Simulation summary

We ran GGA-PBE on Re$_{2}$Zn (I4/mmm) (cell parameters taken from Re$_{2}$Al) and found that its lowest optical phonon at the zone centre (negative if imaginary) is 169.8 cm⁻¹.